First-principles data

RPBE ΔSCF on r2SCAN+rVV10 geometries predicts that a surface Mo atom (bonded to 10 Mo, and to 2 C of the adsorbate; level with the adsorbate-free surface's top heavy atom) beside intact adsorbed Mo(CO)6 on clean Mo(110) (surface coverage 0.89 nm⁻²) (remark: its lab check passed, but had no case like this; partly dissociated, with a bond stretched by over 18%) has a Mo 3d5/2 core-electron binding energy (CEBE) from EF on a scale anchored to one measured line of 227.58 eV and a ΔBE(Mo 3d5/2) vs. the substrate peak of -0.31 eV.